Simulation summary

formula; symmetry; case; method; remark; ionization potential (IP) [eV]; experimental value
ordered Hf0.5Zr0.5O2; Pc; (010) surface, 15.1 Å thick; DFT (LDA); -; 7.21; -
ordered Hf0.5Zr0.5Se2; -; 2D form; DFT-r2SCAN; -; 5.82; -
zinc-blende AlN; -; (110) surface, 4.6 Å thick; HSE06@PBE; -; 6.05; AlN (P63mc): ionisation energy = 9.5 eV (air-exposed epitaxial film, unchanged after sputter and anneal, synchrotron ARUPS)
Ga3AsN2; Cmc21; (010) surface, 8.9 Å thick; DFT (LDA); -; 5.41; -
α-cristobalite SiO2; P41212; (100) surface, 5.0 Å film; SCAN; -; 9.01; SiO2 (amorphous): ionisation energy = 9.4 eV
InScYN3; Imm2; (010) surface, 4.7 Å thick; optB88-vdW; -; 4.10; -
BiSbTe3; Cm; 2D form, 2 monolayers; DFT (LDA); -; 5.08; -
Ge; -; (111) surface, slab thickness 19.7 Å, H-passivated; PBE+rVV10L; -; 4.37; -
AlP; -; 2D form; revTPSS; -; 5.41; -
GeBiSbTe4; R3m; 2D form, 2 monolayers; LAK; doubtful; 5.11; -
PbI2; Cmce; 2D form, layer number N = 1; DFT (LDA); -; 6.57; -
ordered Sn0.25Si0.25Ge0.5; I-42d; (110) surface, slab thickness 6.3 Å, H-passivated; DFT (LDA); -; 4.81; -
Sn2CGe; R3m; (11-20) surface, 7.8 Å film; PBE+D3(BJ); -; 4.22; -
Cs2HF; R-3m; (11-20) surface, 8.8 Å thick; PBEsol+D3(BJ); -; 3.08; -
CdHgSTe; P3m1; (11-20) surface, 4.4 Å film; DFT-HSE06; -; 6.09; -
Pb5SSe2Te2; R3m; (010) surface, 4.4 Å thick; DFT-PBE; -; 4.73; -
ordered Mg0.2Zn0.8S; I-4; (100) surface, 17.1 Å thick; PBE0@PBE; -; 7.20; -
TlSe-type TlInTe2; I4/mcm; (101) surface, 10.7 Å film; DFT-PBE; -; 4.52; -
GaInSTe; Pmn21; (100) surface, 6.1 Å thick; DFT (LDA); -; 5.05; -
ordered Ga0.75Al0.25As; P3m1; (11-20) surface, 10.0 Å thick; TPSS; -; 5.20; -
Ga3PAs2; Imm2; (100) surface, 3.9 Å thick; DFT-PBE; -; 5.32; -
ordered CrBr0.5Cl2.5; -; 2D form; PW91; doubtful; 6.60; -
PbMgSSe; R3m; (11-20) surface, 6.1 Å thick; DFT (LDA); -; 4.77; -
CaKCO3F; P-6m2; (11-20) surface, 5.2 Å thick; DFT-r2SCAN; -; 5.94; -